PBEsol predicts that orthorhombic FeLu₃O₆ [Cmc2₁] (lattice fixed to that of La₃FeO₆) has a magnetic moment of 0.50 μB/atom.

PBEsol+DMFT gives CoNi7B4 [Cmm2] a largest lasting moment of a d shell in the paramagnet of 0.390 μB, a largest instantaneous moment of a d shell of 1.472 μB and a mass enhancement of the quasiparticles of 1.474.

PBEsol predicts that tetragonal CuAlCo₅ [I4mm] (biaxially strained by +0.8% in the (001) plane) has a lattice constant a of 2.577 Å, a lattice constant c of 22.95 Å, a density of 8.392 g/cm³, a mean distance to the nearest neighbour of 2.421 Å, a shortest distance from Al to its first shell of neighbours of 2.451 Å and a longest distance from Al to its first shell of neighbours of 2.577 Å.

PBEsol predicts that rhombohedral In₂ScYN₄ [R3m] (biaxially strained by +2% in the (0001) plane) has a hole mass (harmonic mean over directions) of 0.642 m_e, an energy relative to the unstrained cell of 11.99 meV/atom and a mean in-plane stress, positive in tension of 7.458 GPa.